Compound	Space group	System	Functional	Remark	Result
3C-silicon carbide	No. 216	La_Si defect, 1×10²⁰ cm⁻³ of defects in the -1 charge state, neglecting phonon-carrier scattering	PBEsol (partly with r²SCAN force constants) + T-matrix and Boltzmann transport	the same calculation in r2SCAN missed its lab check on dopants that give free carriers; the defect's scattering is probably a little low; from a small supercell, whose images affect the defect strongly	mean phonon-defect scattering rate from the force-constant change alone (2 THz) 0.87 ns⁻¹; mean phonon-defect scattering rate from the force-constant change alone (3 THz) 6.3 ns⁻¹; mean phonon-defect scattering rate from the force-constant change alone (4 THz) 43 ns⁻¹; mean phonon-defect scattering rate from the force-constant change alone (6 THz) 290 ns⁻¹; mean phonon-defect scattering rate from the force-constant change alone (8 THz) 130 ns⁻¹; mean phonon-defect scattering rate from the force-constant change alone (12 THz) 47 ns⁻¹
alpha-Ga2O3	R-3c	Zn on Ga's site, charge -1, no free-carrier scattering, 1e20 defects/cm³	HSE06 (partly with r²SCAN force constants) + T-matrix and Boltzmann transport	the same calculation in r2SCAN missed its lab check on dopants that give free carriers; the defect's scattering is probably a little low	mean phonon-defect scattering rate from the force-constant change alone (1.5 THz) 0.15 ns⁻¹; mean phonon-defect scattering rate from the force-constant change alone (2 THz) 0.53 ns⁻¹; mean phonon-defect scattering rate from the force-constant change alone (3 THz) 5.8 ns⁻¹; mean phonon-defect scattering rate from the force-constant change alone (4 THz) 27 ns⁻¹; mean phonon-defect scattering rate from the force-constant change alone (6 THz) 31 ns⁻¹; mean phonon-defect scattering rate from the force-constant change alone (8 THz) 60 ns⁻¹
ZnInGaO4	R3m	Au on Zn's site, ordered model, charge +1, no free-carrier scattering, 1e20 defects/cm³	HSE06 (partly with r²SCAN force constants) + T-matrix and Boltzmann transport	the same calculation in r2SCAN missed its lab check on dopants that give free carriers; the defect's scattering is probably a little low; the real, disordered material conducts heat much less well	mean phonon-defect scattering rate from the force-constant change alone (0.5 THz) 0.026 ns⁻¹; mean phonon-defect scattering rate from the force-constant change alone (1 THz) 0.42 ns⁻¹; mean phonon-defect scattering rate from the force-constant change alone (1.5 THz) 2.5 ns⁻¹; mean phonon-defect scattering rate from the force-constant change alone (2 THz) 10 ns⁻¹; mean phonon-defect scattering rate from the force-constant change alone (3 THz) 63 ns⁻¹; mean phonon-defect scattering rate from the force-constant change alone (4 THz) 51 ns⁻¹
zinc-blende gallium antimonide	-	Sn_Ga defect, 1×10²⁰ cm⁻³ of defects in the +1 charge state, neglecting phonon-carrier scattering	HSE06 (partly with r²SCAN force constants) + T-matrix and Boltzmann transport	the same calculation in r2SCAN missed its lab check on dopants that give free carriers; the defect's scattering is probably a little low	mean phonon-defect scattering rate from the force-constant change alone (0.5 THz) 0.0040 ns⁻¹; mean phonon-defect scattering rate from the force-constant change alone (1 THz) 0.092 ns⁻¹; mean phonon-defect scattering rate from the force-constant change alone (1.5 THz) 2.1 ns⁻¹; mean phonon-defect scattering rate from the force-constant change alone (2 THz) 12 ns⁻¹; mean phonon-defect scattering rate from the force-constant change alone (3 THz) 0.62 ns⁻¹
cubic boron phosphide	-	O_P defect, q = -1, O relaxed off-site, no electron–phonon scattering, defect density 1e20 cm⁻³	HSE06 (partly with r²SCAN force constants) + T-matrix and Boltzmann transport	the same calculation in r2SCAN missed its lab check on dopants that give free carriers; from a small supercell, whose images affect the defect strongly	mean phonon-defect scattering rate from the force-constant change alone (1.5 THz) 0.25 ns⁻¹; mean phonon-defect scattering rate from the force-constant change alone (2 THz) 0.93 ns⁻¹; mean phonon-defect scattering rate from the force-constant change alone (3 THz) 11 ns⁻¹; mean phonon-defect scattering rate from the force-constant change alone (4 THz) 220 ns⁻¹; mean phonon-defect scattering rate from the force-constant change alone (6 THz) 120 ns⁻¹; mean phonon-defect scattering rate from the force-constant change alone (8 THz) 120 ns⁻¹
diamond cubic silicon	-	Li_Si defect, defect density 1e20 cm-3, -1 charge state, 2 unpaired spins, electron-phonon scattering not included	r²SCAN + T-matrix and Boltzmann transport	this method missed its lab check on dopants that give free carriers; leaves out scattering by the defect's spin or reorientation; rough, as its electronic state depends on the k-points; rough, as an atom is too loosely held to be harmonic	mean phonon-defect scattering rate from the force-constant change alone (1 THz) 180 ns⁻¹; mean phonon-defect scattering rate from the force-constant change alone (1.5 THz) 11 ns⁻¹; mean phonon-defect scattering rate from the force-constant change alone (2 THz) 52 ns⁻¹; mean phonon-defect scattering rate from the force-constant change alone (3 THz) 270 ns⁻¹; mean phonon-defect scattering rate from the force-constant change alone (4 THz) 150 ns⁻¹; mean phonon-defect scattering rate from the force-constant change alone (6 THz) 170 ns⁻¹
alpha-Al2O3	R-3c	As on O's site, charge -1, no free-carrier scattering, 1e20 defects/cm³	r²SCAN + T-matrix and Boltzmann transport	this method missed its lab check on dopants that give free carriers; the defect's scattering is probably a little low	mean phonon-defect scattering rate from the force-constant change alone (2 THz) 2.7 ns⁻¹; mean phonon-defect scattering rate from the force-constant change alone (3 THz) 18 ns⁻¹; mean phonon-defect scattering rate from the force-constant change alone (4 THz) 140 ns⁻¹; mean phonon-defect scattering rate from the force-constant change alone (6 THz) 280 ns⁻¹; mean phonon-defect scattering rate from the force-constant change alone (8 THz) 230 ns⁻¹; mean phonon-defect scattering rate from the force-constant change alone (12 THz) 250 ns⁻¹
3C-gallium phosphide	-	Al_Ga defect, neutral point defects, number density 1·10²⁰ cm⁻³	PBEsol (partly with r²SCAN force constants) + T-matrix and Boltzmann transport	the same calculation in r2SCAN missed its lab check	mean phonon-defect scattering rate from the force-constant change alone (0.5 THz) 0.00014 ns⁻¹; mean phonon-defect scattering rate from the force-constant change alone (1 THz) 0.0028 ns⁻¹; mean phonon-defect scattering rate from the force-constant change alone (1.5 THz) 0.021 ns⁻¹; mean phonon-defect scattering rate from the force-constant change alone (2 THz) 0.11 ns⁻¹; mean phonon-defect scattering rate from the force-constant change alone (3 THz) 1.8 ns⁻¹
rutile GeO2	P42/mnm	Sn on Ge's site, neutral, 1e20 defects/cm³	r²SCAN + T-matrix and Boltzmann transport	this method missed its lab check	mean phonon-defect scattering rate from the force-constant change alone (1.5 THz) 0.093 ns⁻¹; mean phonon-defect scattering rate from the force-constant change alone (2 THz) 0.24 ns⁻¹; mean phonon-defect scattering rate from the force-constant change alone (3 THz) 1.2 ns⁻¹; mean phonon-defect scattering rate from the force-constant change alone (4 THz) 10 ns⁻¹; mean phonon-defect scattering rate from the force-constant change alone (6 THz) 27 ns⁻¹; mean phonon-defect scattering rate from the force-constant change alone (8 THz) 34 ns⁻¹
cubic boron arsenide	No. 216	C_i defect, 1 × 10²⁰ cm⁻³ defects in the +1 charge state, 1 unpaired electron each, excluding scattering by free carriers	HSE06 (partly with r²SCAN force constants) + T-matrix and Boltzmann transport	the same calculation in r2SCAN missed its lab check on dopants that give free carriers; leaves out scattering by the defect's spin or reorientation; from a small supercell, whose images affect the defect strongly	mean phonon-defect scattering rate from the force-constant change alone (1.5 THz) 0.72 ns⁻¹; mean phonon-defect scattering rate from the force-constant change alone (2 THz) 2.9 ns⁻¹; mean phonon-defect scattering rate from the force-constant change alone (3 THz) 33 ns⁻¹; mean phonon-defect scattering rate from the force-constant change alone (4 THz) 93 ns⁻¹; mean phonon-defect scattering rate from the force-constant change alone (6 THz) 45 ns⁻¹; mean phonon-defect scattering rate from the force-constant change alone (8 THz) 32 ns⁻¹
wurtzite ZnO	P63mc	Sn on Zn's site, charge +2, no free-carrier scattering, 1e20 defects/cm³	HSE06 (partly with r²SCAN force constants) + T-matrix and Boltzmann transport	the same calculation in r2SCAN missed its lab check on dopants that give free carriers; the defect's scattering is probably a little low; the change in the bonds probably reaches beyond the atoms calculated	mean phonon-defect scattering rate from the force-constant change alone (1.5 THz) 1.5 ns⁻¹; mean phonon-defect scattering rate from the force-constant change alone (2 THz) 5.2 ns⁻¹; mean phonon-defect scattering rate from the force-constant change alone (3 THz) 40 ns⁻¹; mean phonon-defect scattering rate from the force-constant change alone (4 THz) 38 ns⁻¹
diamond (carbon)	-	Ce_C defect, 1×10²⁰ cm⁻³ of defects in the +2 charge state, neglecting phonon-carrier scattering	HSE06 (partly with r²SCAN force constants) + T-matrix and Boltzmann transport	the same calculation in r2SCAN missed its lab check on dopants that give free carriers; from a small supercell, whose images affect the defect strongly	mean phonon-defect scattering rate from the force-constant change alone (4 THz) 0.35 ns⁻¹; mean phonon-defect scattering rate from the force-constant change alone (6 THz) 1.8 ns⁻¹; mean phonon-defect scattering rate from the force-constant change alone (8 THz) 6.3 ns⁻¹; mean phonon-defect scattering rate from the force-constant change alone (12 THz) 51 ns⁻¹; mean phonon-defect scattering rate from the force-constant change alone (16 THz) 200 ns⁻¹; mean phonon-defect scattering rate from the force-constant change alone (24 THz) 140 ns⁻¹
bixbyite In2O3	Ia-3	interstitial Mg, charge +2, no free-carrier scattering, 1e20 defects/cm³	r²SCAN + T-matrix and Boltzmann transport	this method missed its lab check on dopants that give free carriers; the defect's scattering is probably a little low	mean phonon-defect scattering rate from the force-constant change alone (0.5 THz) 0.021 ns⁻¹; mean phonon-defect scattering rate from the force-constant change alone (1 THz) 0.43 ns⁻¹; mean phonon-defect scattering rate from the force-constant change alone (1.5 THz) 3.0 ns⁻¹; mean phonon-defect scattering rate from the force-constant change alone (2 THz) 14 ns⁻¹; mean phonon-defect scattering rate from the force-constant change alone (3 THz) 90 ns⁻¹; mean phonon-defect scattering rate from the force-constant change alone (4 THz) 110 ns⁻¹
diamond-cubic germanium	No. 227	Ca_Ge defect, q = -2, Ca relaxed off-site to a vacancy–interstitial-like geometry, no electron–phonon scattering, defect density 1e20 cm⁻³	r²SCAN + T-matrix and Boltzmann transport	this method missed its lab check on dopants that give free carriers	mean phonon-defect scattering rate from the force-constant change alone (0.5 THz) 0.24 ns⁻¹; mean phonon-defect scattering rate from the force-constant change alone (1 THz) 5.7 ns⁻¹; mean phonon-defect scattering rate from the force-constant change alone (1.5 THz) 140 ns⁻¹; mean phonon-defect scattering rate from the force-constant change alone (2 THz) 130 ns⁻¹; mean phonon-defect scattering rate from the force-constant change alone (3 THz) 100 ns⁻¹; mean phonon-defect scattering rate from the force-constant change alone (4 THz) 76 ns⁻¹
cubic boron nitride	-	O_i defect, neutral point defects, number density 1·10²⁰ cm⁻³	HSE06 (partly with r²SCAN force constants) + T-matrix and Boltzmann transport	the same calculation in r2SCAN missed its lab check; from a small supercell, whose images affect the defect strongly	mean phonon-defect scattering rate from the force-constant change alone (3 THz) 0.15 ns⁻¹; mean phonon-defect scattering rate from the force-constant change alone (4 THz) 0.58 ns⁻¹; mean phonon-defect scattering rate from the force-constant change alone (6 THz) 5.8 ns⁻¹; mean phonon-defect scattering rate from the force-constant change alone (8 THz) 110 ns⁻¹; mean phonon-defect scattering rate from the force-constant change alone (12 THz) 39 ns⁻¹; mean phonon-defect scattering rate from the force-constant change alone (16 THz) 66 ns⁻¹
wurtzite AlN	P63mc	interstitial Cl, charge +1, no free-carrier scattering, 1e20 defects/cm³	PBEsol (partly with r²SCAN force constants) + T-matrix and Boltzmann transport	the same calculation in r2SCAN missed its lab check on dopants that give free carriers; the defect's scattering is probably a little low	mean phonon-defect scattering rate from the force-constant change alone (2 THz) 0.75 ns⁻¹; mean phonon-defect scattering rate from the force-constant change alone (3 THz) 5.2 ns⁻¹; mean phonon-defect scattering rate from the force-constant change alone (4 THz) 23 ns⁻¹; mean phonon-defect scattering rate from the force-constant change alone (6 THz) 110 ns⁻¹; mean phonon-defect scattering rate from the force-constant change alone (8 THz) 140 ns⁻¹; mean phonon-defect scattering rate from the force-constant change alone (12 THz) 160 ns⁻¹
β-silicon nitride	-	Er_Si defect, 1×10²⁰ cm⁻³ of defects in the -1 charge state, neglecting phonon-carrier scattering	HSE06 (partly with r²SCAN force constants) + T-matrix and Boltzmann transport	the same calculation in r2SCAN missed its lab check on dopants that give free carriers; the defect's scattering is probably a little low; this method makes the pure crystal's conductivity far too high	mean phonon-defect scattering rate from the force-constant change alone (2 THz) 3.1 ns⁻¹; mean phonon-defect scattering rate from the force-constant change alone (3 THz) 42 ns⁻¹; mean phonon-defect scattering rate from the force-constant change alone (4 THz) 150 ns⁻¹; mean phonon-defect scattering rate from the force-constant change alone (6 THz) 250 ns⁻¹; mean phonon-defect scattering rate from the force-constant change alone (8 THz) 190 ns⁻¹; mean phonon-defect scattering rate from the force-constant change alone (12 THz) 130 ns⁻¹
wurtzite BeO	P63mc	In on Be's site, charge -1, no free-carrier scattering, 1e20 defects/cm³	r²SCAN + T-matrix and Boltzmann transport	this method missed its lab check on dopants that give free carriers; the defect's scattering is probably a little low	mean phonon-defect scattering rate from the force-constant change alone (3 THz) 4.0 ns⁻¹; mean phonon-defect scattering rate from the force-constant change alone (4 THz) 17 ns⁻¹; mean phonon-defect scattering rate from the force-constant change alone (6 THz) 260 ns⁻¹; mean phonon-defect scattering rate from the force-constant change alone (8 THz) 210 ns⁻¹; mean phonon-defect scattering rate from the force-constant change alone (12 THz) 180 ns⁻¹; mean phonon-defect scattering rate from the force-constant change alone (16 THz) 240 ns⁻¹
ZB indium arsenide	-	Sb_As defect, neutral point defects, number density 1·10²⁰ cm⁻³	PBEsol (partly with r²SCAN force constants) + T-matrix and Boltzmann transport	the same calculation in r2SCAN missed its lab check; the host's gap nearly or wholly closes in this functional	mean phonon-defect scattering rate from the force-constant change alone (0.5 THz) 0.0077 ns⁻¹; mean phonon-defect scattering rate from the force-constant change alone (1 THz) 0.50 ns⁻¹; mean phonon-defect scattering rate from the force-constant change alone (1.5 THz) 17 ns⁻¹; mean phonon-defect scattering rate from the force-constant change alone (2 THz) 9.0 ns⁻¹
wurtzite gallium nitride	-	Gd_Ga defect, neutral point defects, number density 1·10²⁰ cm⁻³	PBEsol (partly with r²SCAN force constants) + T-matrix and Boltzmann transport	the same calculation in r2SCAN missed its lab check; from a small supercell, whose images affect the defect strongly	mean phonon-defect scattering rate from the force-constant change alone (1 THz) 0.21 ns⁻¹; mean phonon-defect scattering rate from the force-constant change alone (1.5 THz) 1.2 ns⁻¹; mean phonon-defect scattering rate from the force-constant change alone (2 THz) 4.7 ns⁻¹; mean phonon-defect scattering rate from the force-constant change alone (3 THz) 65 ns⁻¹; mean phonon-defect scattering rate from the force-constant change alone (4 THz) 75 ns⁻¹; mean phonon-defect scattering rate from the force-constant change alone (6 THz) 20 ns⁻¹
zinc-blende AlAs	F-43m	Sb on As's site, neutral, 1e20 defects/cm³	PBEsol (partly with r²SCAN force constants) + T-matrix and Boltzmann transport	the same calculation in r2SCAN missed its lab check	mean phonon-defect scattering rate from the force-constant change alone (0.5 THz) 0.0016 ns⁻¹; mean phonon-defect scattering rate from the force-constant change alone (1 THz) 0.033 ns⁻¹; mean phonon-defect scattering rate from the force-constant change alone (1.5 THz) 0.30 ns⁻¹; mean phonon-defect scattering rate from the force-constant change alone (2 THz) 3.1 ns⁻¹; mean phonon-defect scattering rate from the force-constant change alone (3 THz) 17 ns⁻¹; mean phonon-defect scattering rate from the force-constant change alone (4 THz) 15 ns⁻¹
rock-salt magnesium oxide	-	Ni_i defect, neutral point defects, number density 1·10²⁰ cm⁻³	r²SCAN + T-matrix and Boltzmann transport	this method missed its lab check; rough, as an atom is too loosely held to be harmonic	mean phonon-defect scattering rate from the force-constant change alone (2 THz) 79 ns⁻¹; mean phonon-defect scattering rate from the force-constant change alone (3 THz) 290 ns⁻¹; mean phonon-defect scattering rate from the force-constant change alone (4 THz) 210 ns⁻¹; mean phonon-defect scattering rate from the force-constant change alone (6 THz) 200 ns⁻¹; mean phonon-defect scattering rate from the force-constant change alone (8 THz) 220 ns⁻¹; mean phonon-defect scattering rate from the force-constant change alone (12 THz) 270 ns⁻¹
zinc-blende gallium arsenide	No. 216	Hf_Ga defect, 1×10²⁰ cm⁻³ of defects in the +1 charge state, neglecting phonon-carrier scattering	PBEsol (partly with r²SCAN force constants) + T-matrix and Boltzmann transport	the same calculation in r2SCAN missed its lab check on dopants that give free carriers; the defect's scattering is probably a little low; from a small supercell, whose images affect the defect strongly	mean phonon-defect scattering rate from the force-constant change alone (0.5 THz) 0.11 ns⁻¹; mean phonon-defect scattering rate from the force-constant change alone (1 THz) 2.6 ns⁻¹; mean phonon-defect scattering rate from the force-constant change alone (1.5 THz) 31 ns⁻¹; mean phonon-defect scattering rate from the force-constant change alone (2 THz) 76 ns⁻¹; mean phonon-defect scattering rate from the force-constant change alone (3 THz) 36 ns⁻¹; mean phonon-defect scattering rate from the force-constant change alone (4 THz) 7.3 ns⁻¹
zinc-blende indium phosphide	-	vanadium substituting for In, charge state 0, 2 unpaired spins, defect concentration 1e20 cm⁻³	HSE06 (partly with r²SCAN force constants) + T-matrix and Boltzmann transport	the same calculation in r2SCAN missed its lab check; leaves out scattering by the defect's spin or reorientation	mean phonon-defect scattering rate from the force-constant change alone (0.5 THz) 0.014 ns⁻¹; mean phonon-defect scattering rate from the force-constant change alone (1 THz) 0.32 ns⁻¹; mean phonon-defect scattering rate from the force-constant change alone (1.5 THz) 2.2 ns⁻¹; mean phonon-defect scattering rate from the force-constant change alone (2 THz) 12 ns⁻¹; mean phonon-defect scattering rate from the force-constant change alone (3 THz) 9.6 ns⁻¹